optB88-vdW//rev-vdW-DF2 run on dissociation of adsorbed SiF2I into adsorbed SiF2 and I on Mo/Si-terminated tetragonal MoSi2(110) (remark: the same calculation in rev-vdW-DF2 missed its lab check; no saddle, and the path may rise further; the top lies below the separated reactants or products) finished: energy of the highest point on the proposed path relative to the adsorbed reactant = 0.03 eV
rev-vdW-DF2 run on the reaction RhF6* → RhF5* + F* on Si-terminated MnP-type RhSi(011) (axes b < a < c) precovered with 12.6 Si per nm², 1.58 nm² cell (remark: this method missed its lab check on clean surfaces' barriers; the surface itself rearranges; the layer rearranges into a higher form than its reference, and a lower one may exist; an adsorbed state may be short-lived; it may split as it lands; the search may have missed a lower arrangement of the layer; no saddle was found on the path; further bonds break past the saddle) finished: energy of the highest point on the proposed path relative to the adsorbed reactant = 0.00 eV
rev-vdW-DF2 run on the reaction Ru(CO)4* → Ru(CO)3* + CO* on Ru/Si-terminated CsCl-type RuSi(110) precovered with 6.2 CH3 per nm², 0.97 nm² cell (remark: this method missed its lab check on clean surfaces' barriers; the surface itself rearranges; an adsorbed state may be short-lived; the layer rearranges into a higher form than its reference, and a lower one may exist; no saddle, as the path falls straight to the products; the top lies below the separated reactants or products) finished: energy of the highest point on the proposed path relative to the adsorbed reactant = -0.05 eV
RPBE//rev-vdW-DF2 run on reaction AlH(EtCp)* → AlH* + (EtCp)* on Al-terminated NiAl(100) (remark: an adsorbate's ring lies on the surface, and has nearly left its metal; the barrier may be far too high, as the path may not begin at the reactant's lowest pose; no saddle, as the path falls straight to the products) finished: energy of the highest point on the proposed path relative to the adsorbed reactant = 0.49 eV
r2SCAN+rVV10//rev-vdW-DF2 run on bond scission in Ta(CH3)(NH3)Cl2* to give Ta(CH3)Cl2* and NH3* on the N-terminated ε-TaN(10-11) slab (remark: the same calculation in rev-vdW-DF2 missed its lab check; no saddle was found on the path) finished: energy of the highest point on the proposed path relative to the adsorbed reactant = 0.58 eV
rev-vdW-DF2 run on reaction TiCpCl3* → Ti(cyclo[CCHCHCHCH])Cl3* + H* on Si-terminated C54-TiSi2(111) precovered with 13.9 H per nm², 1.36 nm² cell (remark: this method missed its lab check on clean surfaces' barriers; the surface itself rearranges; the layer rearranges into a higher form than its reference, and a lower one may exist; may include a further rebuilding of the surface; no saddle was found on the path) finished: energy of the highest point on the proposed path relative to the adsorbed reactant = 1.39 eV, E_max(proposed path) − E(gas-phase reactant) = 0.81 eV, shift in the gas-referenced energy maximum of the proposed path relative to the clean surface = 0.45 eV
optB88-vdW//rev-vdW-DF2 run on the reaction Al(CH3)2Cl* → Al(CH3)2* + Cl* on Al/Ir-terminated IrAl(110) precovered with 7.8 Cl per nm², 1.02 nm² cell (remark: the same calculation in rev-vdW-DF2 missed its lab check on clean surfaces' barriers; the surface itself rearranges; the layer rearranges into a higher form than its reference, and a lower one may exist; an adsorbed state may be short-lived; it may split as it lands; no saddle was found on the path; the reactant is unbound in this method, so this means little) finished: energy of the highest point on the proposed path relative to the adsorbed reactant = 1.12 eV
optB88-vdW//rev-vdW-DF2 run on the reaction Ni(CH2CHCH2)(Cp)* → Ni(Cp)* + CH2CHCH2* on Ni/Si-terminated NiSi(111) precovered with 7.8 Ni per nm², 1.16 nm² cell (remark: the same calculation in rev-vdW-DF2 missed its lab check on clean surfaces' barriers; an adsorbed state may be short-lived; the barrier may be far too high, as the top wasn't joined to the reactant; a lower path, on which other bonds change too, may exist; no saddle, as the path falls straight to the products) finished: energy of the highest point on the proposed path relative to the adsorbed reactant = 0.15 eV
optB88-vdW//rev-vdW-DF2 run on reaction Cu(iPr-amd)* → Cu* + iPr-amd* on Al-terminated θ-CuAl2(001) precovered with 16.4 H per nm², 1.83 nm² cell, iPr-amd: N,N'-diisopropylacetamidinate (remark: the same calculation in rev-vdW-DF2 missed its lab check on clean surfaces' barriers; the surface itself rearranges; the layer rearranges into a higher form than its reference, and a lower one may exist; may include a further rebuilding of the surface; the barrier may be far too high, as the top wasn't joined to the reactant; no saddle, as the path falls straight to the products) finished: energy of the highest point on the proposed path relative to the adsorbed reactant = 1.73 eV